Computed values

1. Bi2CoNiO6 (P4mm): HSE06 calculated band gap 0.00 eV
2. cubic Y4PTe3 (No. 221): optB88-vdW calculated band gap 0.00 eV